Simulation summary

HSE06 run on BaTa2O6 in Amm2 finished: calculated band gap = 3.9 eV; vs experiment: BaTa2O6 (orthorhombic): band gap 4.1 eV
r2SCAN+rVV10 run on orthorhombic AlNaTe2 in Pna21 finished: energy of formation = -0.8 eV/atom
PBE run on monoclinic LaO6TaTi in C2/c finished: calculated band gap = 3.4 eV
r2SCAN+rVV10 run on monoclinic CoTaTe2 in P21/c finished: energy of formation = -0.3 eV/atom
r2SCAN run on TlY2CoO5 in Immm finished: shear modulus = 85 GPa, Young's modulus = 214 GPa
r2SCAN run on VMnP in Pnma finished: calculated band gap = 0.0 eV
PBE run on perovskite F3NaNi finished: largest atomic moment = 1.58 μB, magnetisation = 0.00 T, lead of parallel spins over the best other order = -105 meV per magnetic atom; vs experiment: ordered moment 2.2 μB (perovskite, for Ni, neutron diffraction); F3NaNi (phase not stated): saturation moment per atom 0.0118 μB (in a saturating field, 77 K, weak ferromagnetic moment of canted antiferromagnet)
r2SCAN run on tetragonal Ni2O5P in I41/amd finished: density = 4.61 g/cm³, energy above competing phases = -16 meV/atom, cohesive energy = 5.07 eV/atom, states at Fermi level = 0.09 per eV per atom
r2SCAN+rVV10 run on triclinic BrFHg4O2 in P1 finished: net moment = 0.0 μB/atom
HSE06 run on tetragonal As2O5Si in P-421m finished: calculated band gap = 4.7 eV
r2SCAN+U+rVV10 run on monoclinic Cl4CrV in C2/c finished: net moment = 0.0 μB/atom
PBE run on tetragonal HPSrZn in P4/nmm finished: volume = 18 Å³/atom